Computed values

We ran PBE on LaO₄Ta (space group C2/c) and found that its density ρ is 7.53 g/cm^3, its energy relative to competing phases is -45 meV per atom and its E_coh is 7.38 eV atom⁻¹.